Simulation summary

Formula; Space group; Case; Functional; Remark; Top of the highest hop in which the guest moves (above the lowest guest-vacancy pair) [eV]
TiN; Fm-3m; Ni migration by the vacancy mechanism, on Ti's site, paired with a vacancy of Ti; RPBE on r²SCAN geometries; "not checked against measurements; activation energies built on it missed their lab check"; 0.02